First-principles data

[PBE+D3(BJ)] MoW3S8 [Imm2, no. 44], shear strain of +0.75% between the [100] and [010] directions: m_h* (harmonic average over directions) = 0.659 m0, strain energy per atom = 0.069 meV atom⁻¹, shearing stress = 0.164 GPa
[AM05] InCuSTe [I212121, no. 24], shear strain of +3.6% between the [100] and [010] directions: strain energy per atom = 3.364 meV atom⁻¹, shearing stress = 1.176 GPa
[PBEsol] ZnCdTe2 [P3m1, no. 156]: atomic volume = 31 Å³/atom
[PBE+U] NbCoNaO4 [P4322, no. 95]: net magnetization = 0.0 μB per atom
[LAK] Au [Fm-3m]: density of states within about 0.2 eV of the Fermi energy = 0.277 states/eV per atom, mean Fermi velocity ⟨v_F⟩ = 14.40 10⁵ m/s, isotropic shear modulus μ (Hill approximation) = 11.93 GPa, E_Hill = 34.44 GPa, C11 = 110.5 GPa, C12 = 95.65 GPa [expt.: shear modulus = 27.5 GPa, Young's modulus = 80 GPa (fcc, 293 K), C11 = 186 GPa (single crystal, 298 K, adiabatic), C12 = 163.8 GPa (fcc, single crystal, 298 K)]
[PBE] NbLi2SbO6 [R3, no. 146]: atomic volume = 12 Å³/atom
[PBE] GaInTe2 [I222, no. 23], biaxially strained by -3% in the (001) plane: atomic volume = 30 Å³/atom
[PET-MAD-S 1.6 (machine-learned potential)] NbHfC2 [P4/mmm, no. 123]: incompressibility = 251 GPa
[PBE] SnSi4C5 [P3m1, no. 156], -1% uniaxial strain parallel to [1-100]: m_h* (harmonic average over directions) = 0.597 m0, strain energy per atom = 1.460 meV atom⁻¹, tension-positive uniaxial stress = -3.836 GPa
[SevenNet-l3i5 (machine-learned potential)] Co5Pd3 [Pm], +0.5% biaxial strain in the (100) plane: atomic volume = 13 Å³/atom
[PBE] CSi3 [R3m, no. 160], biaxially strained by -1.2% in the (0001) plane: a-axis lattice constant = 3.364 Å, c-axis length = 17.91 Å, mass per unit volume = 2.731 g cm⁻³, mean nearest-neighbour (NN) spacing = 2.028 Å, shortest bond length from Si to its first coordination sphere = 1.920 Å, longest Si bond length in the first coordination shell = 2.354 Å
[PBEsol] Cu3Rh [Cmmm, no. 65], biaxially strained by +0.75% in the (001) plane: min. optical phonon freq. at Γ (imag. as negative) = 86.76 cm-1
[HSE06@PBE] BiLi2AsF12 [P-1, no. 2], +1% uniaxial strain parallel to [001]: calculated band-gap energy = 4.9 eV
[PBEsol] Mg3PAs [Cmme], -1.2% uniaxial strain along [001]: atomic volume = 22 Å³/atom
[LDA] Al4NiRu2Ir [Pmm2, no. 25] (remark: doubtful: it includes the strain energy of another functional's geometry): E_form = -0.8 eV atom⁻¹
[PBEsol] PtPdNi2 [Cm], spins alternating (100) planes: mass per unit volume = 13.76 g cm⁻³, mean nearest-neighbour (NN) spacing = 2.522 Å
[PBEsol] Ga3P2As [P3m1, no. 156]: isotropic shear modulus μ (Hill approximation) = 49.79 GPa, E_Hill = 123.6 GPa, C11 = 154.6 GPa, C12 = 46.97 GPa, C13 = 37.24 GPa
[revPBE] Pt2PdCoGe2Si2 [I4mm, no. 107], biaxially strained by +1.5% in the (001) plane: density of states within about 0.2 eV of the Fermi energy = 0.240 states/eV per atom, strain energy per atom = 4.426 meV atom⁻¹, mean in-plane stress σ_∥ (positive = tensile) = 3.209 GPa
[LDA (VWN)] Ni2GeSi [Pmc21, no. 26]: density of states within about 0.2 eV of the Fermi energy = 0.279 states/eV per atom
[SevenNet-l3i5 (machine-learned potential)] InAlGa2O6 [Cm] (remark: without LO-TO splitting): ω_max(Γ) = 730 cm-1
[LDA] NbWO4 [Cmmm]: density of states within about 0.2 eV of the Fermi energy = 0.462 states/eV per atom
[PBEsol] ZrTi2VSi4 [Pmmm]: a-axis lattice constant = 3.582 Å, unit cell dimension b = 4.297 Å, c-axis length = 7.577 Å, mass per unit volume = 4.987 g cm⁻³, mean nearest-neighbour (NN) spacing = 2.570 Å, shortest bond length from Ti to its first coordination sphere = 2.525 Å
[MS2] gamma-TiH [P42/mmc], at 5 GPa: density of states within about 0.2 eV of the Fermi energy = 0.476 states/eV per atom, mean Fermi velocity ⟨v_F⟩ = 2.871 10⁵ m/s
[PBE] zinc-blende SiGe [F-43m]: polycrystalline longitudinal sound velocity = 6.245 km/s, polycrystalline transverse sound velocity = 3.838 km/s, Debye characteristic temperature from elastic data = 450.6 K
[r2SCAN] TiS [P63/mmc, no. 194]: density of states within about 0.2 eV of the Fermi energy = 0.624 states/eV per atom, mean Fermi velocity ⟨v_F⟩ = 2.713 10⁵ m/s
[r2SCAN] Mo3Si5C8 [P3m1, no. 156]: E_form = 0.1 eV atom⁻¹
[PBEsol] Li3OCl [Pm-3m, no. 221], biaxially strained by +2.25% in the (111) plane, cell otherwise fixed (remark: without LO-TO splitting): ω_max(Γ) = 521 cm-1
[r2SCAN] Pd2CoNb3Ge3 [Amm2, no. 38]: atomic volume = 15 Å³/atom
[PBE+D3(BJ)] Bi2AlGa [P-4m2, no. 115]: atomic volume = 32 Å³/atom
[PBE] Al2SbAs [P-4m2, no. 115]: incompressibility = 57 GPa
[SevenNet-0 (machine-learned potential)] ThOs2Ge2 [I4/mmm]: E_form = -0.5 eV atom⁻¹
[LDA] In2O [Pn-3m, no. 224], at 2 gigapascals: atomic volume = 20 Å³/atom